First-principles data

According to r2SCAN+rVV10, the band of the skeletal bend at N bonded to two C and Hf (mixed with the Hf-N stretch of N bonded to two C and Hf; rock of CH3 bonded to N; one mode per cell) at the reacting site after the step O-H* + HfCp(NMe2)3 → O-Hf(NMe2)3* + CpH on α-cristobalite SiO2(101) with 4.9 single silanols per nm² (1.6 nm² cell) (remark: not checked against measurements; the product may have lower forms) has an integrated IR absorption intensity per cell, polarised along the surface normal of 0.1 km/mol.